Computed values

compound, symmetry, functional, shear elastic modulus [GPa], elastic modulus [GPa]
TlAuI2, I-42m, r²SCAN+rVV10, 6, 15